[r²SCAN] orthorhombic Ni5Si [Cmmm], without spin polarization: electronic density of states near the Fermi level (within about 0.4 eV) = 1.138 states/eV per atom, total energy relative to the FM-initialised calculation = 16.54 meV per Ni atom
[WC] trigonal Sc2HfN3 [P-3m1]: electronic density of states near the Fermi level (within about 0.2 eV) = 0.182 states/eV per atom
[HSE06+D3] CO2 [R-3c]: CBM effective mass = 0.70 m_0
[GGA-PBEsol] rhombohedral Fr3Rb2AgSbP [R3m]: CBM effective mass = 0.14 m_0
[r²SCAN] LaCuV2O7Cl [P4/mmm]: ρ_calc = 4.848 g/cm3, average nearest-neighbour interatomic distance = 1.947 Å, unit-cell edge length a = 3.667 Å, length of lattice vector c = 11.51 Å, avg. NN distance at the V site (6 neighbors) = 1.899 Å
[GGA-PBEsol] rhombohedral SrCaO2 [R-3m], -2% (0001) biaxial strain: CBM effective mass = 0.51 m_0
[SevenNet-l3i5+D3(BJ) (machine-learned potential)] trigonal MgCdBe2Se4 [P3m1]: elastic modulus C44 = 3.79 GPa, VRH Poisson's ratio = 0.404, polycrystalline P-wave velocity = 4.052 km/s, transverse sound velocity v_t of the polycrystalline aggregate = 1.625 km/s, Debye temperature from elastic constants = 196.6 K
[r²SCAN] cubic Mg2C [Fm-3m], +2% [111] uniaxial strain: computed energy gap = 1.07 eV